Calculated properties

[MACE-MPA-0+D3(BJ) (machine-learned potential)] K5NaSb2O8 (P2) (remark: doubtful: the cell and its end members may not have kept one structure): excess enthalpy over a mechanical mixture of P2/c K₃SbO₄ and P2/c Na₃SbO₄ = 14.42 meV per atom
[PBEsol] Na₅KSb₂O₈ (P2, No. 3): excess enthalpy over a mechanical mixture of P2/c K₃SbO₄ and P2/c Na₃SbO₄ = 0.404 meV per atom